DFT results

## silicon (Si) [C2/m]
DFT (r2SCAN) results
a: 13.83 Å
cell parameter along the b axis: 3.848 Å
length of lattice vector c: 6.331 Å
crystallographic density Dx: 2.231 g/cm3
average nearest-neighbour interatomic distance: 2.338 Å
conventional unit-cell parameter β: 96.78 °
experiment: Si (α): density 2.33 g/cm³ (298 K)